DFT results

Task: estimate the optB88-vdW//rev-vdW-DF2 result for the reaction CNCNC* → CNC* + CN* on Ni(111) (remark: not checked against measurements).
Answer: ΔEr (each adsorbed species calculated separately) -0.12 eV

Q: What does RPBE//rev-vdW-DF2 give for the CHCH(O)CHC + O → CCHCH(C)O + OH reaction with all species adsorbed on Ru(0001) (remark: not checked against measurements)?
A: The ΔEr (each adsorbed species calculated separately) is 0.46 eV.

Task: estimate the rev-vdW-DF2 result for the reaction (Cp)* → CHCHCHCHCH* on Si-terminated NbSi2(10-12) (remark: not checked against measurements).
Answer: ΔEr (each adsorbed species calculated separately) -0.32 eV

Q: What does ωB97M-V//r2SCAN+rVV10 give for the reaction Mo(CO)6 → MoC6O6* (in which the surface's Si-O bond parts) on amorphous SiO2 after drying, with exposed, strained Si and a free OH coverage of 1.4 per nm² (lateral cell area: 1.45 nm²) (remark: not checked against measurements; one patch of a glass that a learned potential made; the slab has a lower form)?
A: The ΔEr for forming the adsorbed products from the non-interacting reactants is -0.12 eV.

Q: What does RPBE//rev-vdW-DF2 give for the reaction NiCp2* → Ni(Cp)* + (Cp)* on Si-terminated NiSi2(111) (remark: this method puts whole depositions too far uphill)?
A: The ΔEr (each adsorbed species calculated separately) is -1.37 eV.

Task: estimate the RPBE//rev-vdW-DF2 result for the reaction HiPr-amd* → iPr-amd* + H* on Co/Si-terminated CoSi(100) (HiPr-amd: N,N'-diisopropylacetamidine, iPr-amd: N,N'-diisopropylacetamidinate) (remark: not checked against measurements).
Answer: ΔEr (each adsorbed species calculated separately) -0.57 eV

Q: What does optB88-vdW//rev-vdW-DF2 give for decomposition of adsorbed CH2NH2 to adsorbed CH2 and adsorbed NH2 on Al-terminated θ-CuAl2(001) (remark: not checked against measurements)?
A: The ΔEr (each adsorbed species calculated separately) is -1.33 eV.

Q: What does rev-vdW-DF2 give for the reaction SiN(C(CH3)(NCH(CH3)2))(CH(CH3)2)* → iPr-amd* + Si* on Si-terminated CoSi2(111) (iPr-amd: N,N'-diisopropylacetamidinate) (remark: not checked against measurements)?
A: The ΔEr (each adsorbed species calculated separately) is 0.52 eV.

Task: estimate the rev-vdW-DF2 result for the reaction Ti(CH3)2Cp2* → Ti(CH2)(CH3)Cp2* + H* on Si-terminated TiSi(210) (axes b < c < a) (remark: this method puts whole depositions too far uphill).
Answer: ΔEr (each adsorbed species calculated separately) -0.46 eV

Q: What does RPBE//rev-vdW-DF2 give for the reaction CH3CCH* → CH3CC* + H* on Si-terminated Mo5Si3(110) (remark: not checked against measurements)?
A: The ΔEr (each adsorbed species calculated separately) is 0.40 eV.

Task: estimate the rev-vdW-DF2//r2SCAN+rVV10 result for the reaction N (adatom) + P (top layer) → N (top layer) + P (adatom) (an adatom's exchange into the top layer) on clean GaP(110) surface (1.25 nm² slab cell) (remark: not checked against measurements).
Answer: reaction energy ΔE 0.58 eV and reaction energy to the product, at the best site found -0.19 eV

Q: What does r2SCAN+rVV10//rev-vdW-DF2 give for the reaction CH2C(CH)C(CH2)CH2* → CH2C(CH2)C(CH)CH* + H* on Ru/Si-terminated CsCl-type RuSi(110) (remark: not checked against measurements; the surface itself rearranges)?
A: The ΔEr (each adsorbed species calculated separately) is 0.21 eV.